Calculated properties

Q: What does r2SCAN give for full-Heusler ScNi2Sn?
A: The lowest principal value of ρ_e-ph at room temperature from the r2SCAN functional is 42.13 μΩ-cm, the resistivity anisotropy ρ_max/ρ_min (r2SCAN) is 1, the phonon-limited resistivity at 77 K from the Ziman formula (r2SCAN) is 8.34 μΩ-cm, the phonon-limited (1/ρ)(dρ/dT) at room temperature from r2SCAN is 0.35 % per K, the r2SCAN Drude scattering time τ at room temperature is 7.4 fs and the unscreened plasma frequency ω_p from the r²SCAN functional is 3.95 eV.

Q: What does r2SCAN give for L10 PdHg?
A: The lowest principal value of ρ_e-ph at room temperature from the r2SCAN functional is 2.98 μΩ-cm, the resistivity anisotropy ρ_max/ρ_min (r2SCAN) is 1.85, the Ziman resistivity ρ_e-ph at T = 77 K is 0.91 μΩ-cm, the phonon-limited (1/ρ)(dρ/dT) at room temperature from r2SCAN is 0.343 % per K, the r2SCAN Drude scattering time τ at room temperature is 25.4 fs and the unscreened plasma frequency ω_p from the r²SCAN functional is 6.70 eV.

Task: estimate the r2SCAN result for titanium silicide (Ti2Si) (I4/mcm).
Answer: lowest principal value of ρ_e-ph at room temperature from the r2SCAN functional 17.91 μΩ-cm

Q: What does r2SCAN give for intermetallic V2IrBe3 (R-3m)?
A: The lowest principal value of ρ_e-ph at room temperature from the r2SCAN functional is 25.15 μΩ-cm, the resistivity anisotropy ρ_max/ρ_min (r2SCAN) is 2.17, the phonon-limited resistivity at 77 K from the Ziman formula (r2SCAN) is 5.09 μΩ-cm, the phonon-limited (1/ρ)(dρ/dT) at room temperature is 0.39 % per K, the r2SCAN Drude scattering time τ at room temperature is 7.4 fs and the unscreened plasma frequency ω_p from the r²SCAN functional is 4.10 eV.

Q: What does r2SCAN give for lanthanum palladium silicide (LaPdSi3) (I4mm)?
A: The lowest principal value of ρ_e-ph at room temperature from the r2SCAN functional is 16.42 μΩ-cm, the resistivity anisotropy ρ_max/ρ_min (r2SCAN) is 3.41, the phonon-limited resistivity at 77 K from the Ziman formula (r2SCAN) is 2.91 μΩ-cm, the phonon-limited (1/ρ)(dρ/dT) at room temperature from r2SCAN is 0.379 % per K, the r2SCAN Drude scattering time τ at room temperature is 10.0 fs and the unscreened plasma frequency ω_p from the r²SCAN functional is 4.76 eV.

Q: What does r2SCAN give for antiperovskite La3SnN?
A: The lowest principal value of ρ_e-ph at room temperature from the r2SCAN functional is 44.21 μΩ-cm.

Task: estimate the r2SCAN result for lithium copper germanide (LiCu2Ge) (Fm-3m).
Answer: lowest principal value of ρ_e-ph at room temperature from the r2SCAN functional 7.22 μΩ-cm, resistivity anisotropy ρ_max/ρ_min (r2SCAN) 1, Ziman resistivity ρ_e-ph at T = 77 K 1.31 μΩ-cm, phonon-limited (1/ρ)(dρ/dT) at room temperature from r2SCAN 0.358 % per K, r2SCAN Drude scattering time τ at room temperature 11.4 fs and unscreened plasma frequency ω_p from the r²SCAN functional 7.71 eV

Q: What does r2SCAN give for BaRhSn2Sb (I4mm)?
A: The lowest principal value of ρ_e-ph at room temperature from the r2SCAN functional is 30.28 μΩ-cm, the resistivity anisotropy ρ_max/ρ_min (r2SCAN) is 1.03, the phonon-limited resistivity at 77 K from the Ziman formula (r2SCAN) is 5.97 μΩ-cm, the phonon-limited (1/ρ)(dρ/dT) at room temperature from r2SCAN is 0.349 % per K, the r2SCAN Drude scattering time τ at room temperature is 14.2 fs and the unscreened plasma frequency ω_p from the r²SCAN functional is 3.33 eV.